First-principles data

[optB86b-vdW] Cu6 Ni1, film, in (001) orientation,, about 8 Å thick ({311} on the underlying cubic axes), with Ag for the outermost Cu: work function Φ = 4.6 eV
[HSE06@PBE] Al1 B1 N2 (space group Pmc21), neutral H_i center, 64-atom cell: calculated maximum gap around the Fermi energy = 3.117 eV, calculated HOMO-LUMO energy gap ΔE_HL = 1.954 eV, total magnetization of the cell = 1 Bohr magnetons, largest on-site spin moment = 0.111 Bohr magnetons
[DFT-PBE] C3 Nb1 Ta1 W1(110) (space group I4mm), 6.6 Å film: DOS near E_F (about ±0.2 eV) = 0.465 states/eV per atom
[DFT-PBE] Al4P2S3 (space group P-6m2), (11-20) surface, 11.3 Å film: nearest-neighbor distance averaged over all atoms = 2.295 Å, extent of the slab's atomic coordinates along the surface normal = 11.22 Å, shortest interatomic distance d_min = 2.183 Å